- Ni2GaSiGe2 (space group P1): SG4 calculated energy gap 0.00 eV
- intermetallic TaRuCoPt (space group Pmmm): MACE-MPA-0 (machine-learned potential) volume per atom 14.3 Å³ per atom
- intermetallic V2FeRu (space group Pmmm), periodic 3/3 multilayer: PBEsol mean separation ⟨d⟩ between iron and its 8 closest neighbors 2.483 Å
- Ga4TeSeS2 (space group P3m1), periodic 1/1 multilayer: r2SCAN+D3(BJ) heat of formation -0.63 eV atom⁻¹
- MgCu2SnSe2S2 (space group P2), periodic 1/1 multilayer: MACE-MPA-0 (machine-learned potential) K_0 55 GPa
- Ba4Mg3Cd (space group Im-3m): PBEsol+D3(BJ) electronic density of states near the Fermi level (within about 0.4 eV) 0.960 states/eV per atom
- zirconium monotelluride (space group P-6m2): sX-LDA calculated energy gap 0.00 eV
- ZrTiTa2V4Ge4 (space group Pmm2), periodic 1/1 multilayer: RPA@r2SCAN heat of formation -0.55 eV atom⁻¹